Within r2SCAN ΔSCF, a Zn atom (neighbours O at 1.99, 2.00 and 2.13 Å; H at 1.65 Å; nearest metal Zn at 2.64 Å; 1.65 Å from the defect) at an O vacancy holding one H (charge -1; as H on metal; the missing O was bonded to 2 Ga and 2 Zn; nearest metals Ga at 1.6 Å, Zn at 1.7 Å, Zn at 2.0 Å, Ga at 2.5 Å and Zn at 3.4 Å) in amorphous InGaZnO4 (cooled at 3 K/ps) (remark: not checked against measurements; a learned potential made the glass; it may ionize in a larger cell; metals trap two of the electrons, and in HSE06 such forms are almost never as stable as charge +1; without the cell's charged background, about 0.2 eV higher per unit of positive charge) is found to have a core-level Zn 2p binding-energy shift (relative to its element's mean in the defect-free film) of -0.19 eV.
A Zn atom (neighbours O at 1.88, 1.95, 2.01 and 2.01 Å; nearest metal Zn at 2.89 Å; 2.44 Å from the defect) at interstitial H (charge +1; as a hydroxyl; nearest metals Zn at 2.4 Å, Zn at 2.4 Å, Zn at 2.4 Å, Ga at 2.6 Å and Zn at 2.8 Å) in amorphous Ga-Zn oxide (Ga:Zn = 1:2) was studied in r2SCAN ΔSCF (remark: not checked against measurements; a learned potential made the glass; includes a lasting rearrangement of the glass; without the cell's charged background, about 0.2 eV higher per unit of positive charge), where its core-level Zn 2p binding-energy shift (relative to its element's mean in the defect-free film) equals -0.37 eV.
Within r2SCAN ΔSCF on HSE06 geometries, a Zn atom (bonded to 4 O at 1.90 to 2.03 Å; 2.9 Å from the defect's centre; 5.3 Å into the amorphous InGaZn4O7 from the other interface) at interstitial H (charge +1; 6.9 Å into the amorphous InGaZn4O7 from the interface) in a stack of bilayer of a-Al2O3 on top of a-InGaZn4O7 (remark: atoms' shifts narrowly missed their lab check; one small model of the interface; atoms move off their sites) is found to have a core-level Zn 2p binding-energy shift (relative to the same atom without the defect) of 0.71 eV.
Within HSE06 ΔSCF on r2SCAN geometries, a Zn atom (neighbours O at 1.88, 1.93, 2.04 and 2.09 Å; nearest metal Zn at 2.81 Å) in amorphous indium zinc oxide with an atomic In:Zn ratio of 1:5 (quenched sample no. 5, free of defects) (remark: not checked against measurements; a learned potential made the glass) is found to have a core-level Zn 2p binding-energy shift (relative to its element's mean in the defect-free film) of 0.25 eV.
Within r2SCAN ΔSCF, the nearest metal to an H on metal at an O vacancy holding one H (charge +1) in amorphous indium gallium zinc oxide with an atomic ratio of In:Ga:Zn = 3:1:2 (remark: not checked against measurements; a learned potential made the glass; without the cell's charged background, about 0.2 eV higher per unit of positive charge; some sites include a lasting rearrangement of the glass) is found to have a core-level Zn 2p binding-energy shift (relative to its element's mean in the defect-free film, mean over 9 sites where that is Zn) of 0.30 eV, a core-level Zn 2p binding-energy shift (relative to its element's mean in the defect-free film, lowest of 9 sites where that is Zn) of 0.00 eV and a core-level Zn 2p binding-energy shift (relative to its element's mean in the defect-free film, highest of 9 sites where that is Zn) of 0.55 eV.
A Zn atom (neighbours O at 1.95, 1.97, 2.01 and 2.14 Å; nearest metal In at 3.12 Å) in amorphous indium zinc oxide with an atomic In:Zn ratio of 2:1 (quenched sample no. 7, free of defects) was studied in LAK ΔSCF on r2SCAN geometries (remark: not checked against measurements; a learned potential made the glass), where its core-level Zn 2p binding-energy shift (relative to its element's mean in the defect-free film) equals 0.09 eV.
As on Ga's site next to Zn on Ga's site in zinc-blende GaAs [F-43m] (charge -1, atom: Zn with 4 As at 2.43 to 2.46 Å, part of the defect) was studied in PBEsol ΔSCF on r2SCAN geometries (remark: such values missed their lab check, which had only other elements; one k-point can split like atoms by about 0.3 eV), where its core-level Zn 2p binding-energy shift (relative to Zn on Ga's site at charge -1) equals 0.08 eV.
A Zn atom (with a share of the trapped electrons; neighbours O at 1.96, 1.99 and 2.04 Å; nearest metal Zn at 2.48 Å; 2.11 Å from the defect) at an O vacancy with one H 3.8 Å away (charge -1; as H on metal; the missing O was bonded to 1 In, 1 Ga and 2 Zn; the metals nearest to the vacant site are Zn at 1.6 Å, In at 1.6 Å, Zn at 2.1 Å, Zn at 2.4 Å and Ga at 2.9 Å) in amorphous indium gallium zinc oxide with an atomic ratio of In:Ga:Zn = 1:1:4 was studied in LAK ΔSCF on r2SCAN geometries (remark: not checked against measurements; a learned potential made the glass; it may ionize in a larger cell; metals trap two of the electrons, and in HSE06 such forms are almost never as stable as charge +1; without the cell's charged background, about 0.2 eV higher per unit of positive charge), where its core-level Zn 2p binding-energy shift (relative to its element's mean in the defect-free film) equals -0.04 eV.
The metal atom (of those within 4 Å) whose 1s level changes most at an O vacancy (charge +2) in amorphous indium zinc oxide with an atomic In:Zn ratio of 1:3 was studied in r2SCAN ΔSCF (remark: not checked against measurements; a learned potential made the glass; without the cell's charged background, about 0.2 eV higher per unit of positive charge; some sites include a lasting rearrangement of the glass), where its core-level Zn 2p binding-energy shift (relative to its element's mean in the defect-free film, mean over 31 sites where that is Zn) equals 0.50 eV, its core-level Zn 2p binding-energy shift (relative to its element's mean in the defect-free film, lowest of 31 sites where that is Zn) equals 0.01 eV, its core-level Zn 2p binding-energy shift (relative to its element's mean in the defect-free film, highest of 31 sites where that is Zn) equals 0.94 eV, its core-level Zn 2p binding-energy shift (relative to its element's mean in the defect-free film, mean over the 18 sites where it's bonded to 3 O) equals 0.65 eV and its core-level Zn 2p binding-energy shift (relative to its element's mean in the defect-free film, mean over the 13 sites where it's bonded to 4 O) equals 0.30 eV.
A Zn atom (bonded to 1 H at 1.79 Å and 3 O at 1.90 to 2.04 Å; bonded to the added H; 1.7 Å into the amorphous InGaZnO4 from the interface) at an O vacancy with added 2 H (charge +2; 1.7 Å into the amorphous InGaZnO4 from the interface) in a stack of amorphous Al2O3 on amorphous InGaZnO4 was studied in HSE06 ΔSCF (remark: atoms' shifts narrowly missed their lab check; one small model of the interface), where its core-level Zn 2p binding-energy shift (relative to the mean line inside the amorphous InGaZnO4 without the defect) equals 1.20 eV.
A Zn atom (with a share of the trapped electrons; neighbours O at 1.96, 2.06 and 2.20 Å; nearest metal Zn at 2.42 Å; 2.44 Å from the defect) at interstitial H (charge -1; as a hydroxyl; nearest metals Zn at 2.3 Å, Zn at 2.3 Å, Zn at 2.4 Å, Zn at 2.6 Å and Zn at 2.9 Å) in amorphous gallium zinc oxide with an atomic Ga:Zn ratio of 1:5 was studied in HSE06 ΔSCF on r2SCAN geometries (remark: not checked against measurements; a learned potential made the glass; it may ionize in a larger cell; metals trap two of the electrons, and in HSE06 such forms are almost never as stable as charge +1; includes a lasting rearrangement of the glass; without the cell's charged background, about 0.2 eV higher per unit of positive charge), where its core-level Zn 2p binding-energy shift (relative to its element's mean in the defect-free film) equals -0.79 eV.
A Zn atom (neighbours O at 1.89, 1.95, 1.98 and 2.30 Å; nearest metal Ga at 3.00 Å) in amorphous indium gallium zinc oxide with an atomic ratio of In:Ga:Zn = 2:3:1 (quenched sample no. 5, free of defects) was studied in r2SCAN ΔSCF (remark: not checked against measurements; a learned potential made the glass), where its core-level Zn 2p binding-energy shift (relative to its element's mean in the defect-free film) equals -0.10 eV.
A Zn atom (neighbours O at 1.88, 1.92, 2.10 and 2.11 Å; nearest metal Zn at 2.76 Å; 2.46 Å from the defect) at interstitial H (charge +1; as a hydroxyl; nearest metals Zn at 2.4 Å, Zn at 2.5 Å, Zn at 2.6 Å, Ga at 2.9 Å and Zn at 3.2 Å) in amorphous indium gallium zinc oxide with an atomic ratio of In:Ga:Zn = 2:1:3 was studied in HSE06 ΔSCF on r2SCAN geometries (remark: not checked against measurements; a learned potential made the glass; includes a lasting rearrangement of the glass; without the cell's charged background, about 0.2 eV higher per unit of positive charge), where its core-level Zn 2p binding-energy shift (relative to its element's mean in the defect-free film) equals -0.02 eV.
A Zn atom (neighbours O at 1.96, 2.02, 2.03 and 2.29 Å; H at 1.84 Å; nearest metal Ga at 2.88 Å; 1.77 Å from the defect) at an O vacancy holding one H (charge +1; as H on metal; the missing O was bonded to 1 In, 2 Ga and 1 Zn; nearest metals Ga at 1.8 Å, Zn at 1.8 Å, In at 2.2 Å, Ga at 2.9 Å and In at 3.7 Å) in amorphous indium gallium zinc oxide with an atomic ratio of In:Ga:Zn = 2:1:1 was studied in HSE06 ΔSCF on r2SCAN geometries (remark: not checked against measurements; a learned potential made the glass; without the cell's charged background, about 0.2 eV higher per unit of positive charge), where its core-level Zn 2p binding-energy shift (relative to its element's mean in the defect-free film) equals 0.44 eV.
The nearest metal to an H on metal at interstitial H (charge -1) in amorphous indium gallium zinc oxide with an atomic ratio of In:Ga:Zn = 1:1:2 was studied in r2SCAN ΔSCF (remark: not checked against measurements; a learned potential made the glass; without the cell's charged background, about 0.2 eV higher per unit of positive charge; some sites include a lasting rearrangement of the glass; most sites probably have a lower form), where its core-level Zn 2p binding-energy shift (relative to its element's mean in the defect-free film, lowest of 22 sites where that is Zn) equals -0.57 eV, its core-level Zn 2p binding-energy shift (relative to its element's mean in the defect-free film, highest of 22 sites where that is Zn) equals 0.71 eV, its core-level Zn 2p binding-energy shift (relative to its element's mean in the defect-free film, mean over the 16 sites where it's bonded to 3 O and 1 H) equals -0.01 eV and its core-level Zn 2p binding-energy shift (relative to its element's mean in the defect-free film, mean over the 5 sites where it's bonded to 4 O and 1 H) equals -0.12 eV.
Within LAK ΔSCF on r2SCAN geometries, a metal with a share of the trapped electrons at interstitial H (charge -1; with two electrons trapped on metals) in amorphous In-Ga-Zn oxide (In:Ga:Zn = 3:1:1) (remark: not checked against measurements; a learned potential made the glass; without the cell's charged background, about 0.2 eV higher per unit of positive charge; most sites may ionize in a larger cell; some sites aren't minima in HSE06; some sites include a lasting rearrangement of the glass; most sites are probably less stable than at charge +1) is found to have a core-level Zn 2p binding-energy shift (relative to its element's mean in the defect-free film, mean over 8 sites where that is Zn) of -0.07 eV, a core-level Zn 2p binding-energy shift (relative to its element's mean in the defect-free film, lowest of 8 sites where that is Zn) of -0.45 eV and a core-level Zn 2p binding-energy shift (relative to its element's mean in the defect-free film, highest of 8 sites where that is Zn) of 0.24 eV.